Computed values

r2SCAN+rVV10 predicts that the (001) surface of Rb2Te5 (space group C2/m) (5.1 Å film) has a VBM depth below vacuum of 3.5 eV.